Computed values

BiNaO₈W₂ (I4̄), pair: Bi Na by a learned potential => lowest alternative site-ordering energy with the crystal as zero, by MLIP on cells optimised with the MLIP and not DFT (smallest cells, or any cell when clearly below zero) -1 meV per atom